ZrCaAs2 [R-3m] | DFT-PBEsol | electron-phonon resistivity at 300 K 30 uOhm cm
Li2BaSnTe4 [I-42m] | PBEsol, with HSE06's band energies | relative contribution of acoustic phonons to the resistivity for conduction electrons, to the nearest 5 per cent 0.00 % | momentum relaxation time τm of electrons 24 fs | μe (best axis, full e–ph matrix elements) 130 cm2/V·s | thermopower magnitude at an electron density of 10¹⁸ cm⁻³ from the same model 340 μV/K | electron density-of-states effective mass (HSE06) 0.32 mₑ | basal-plane electron mobility (tetragonal, trigonal or hexagonal crystal) 120 cm2/V·s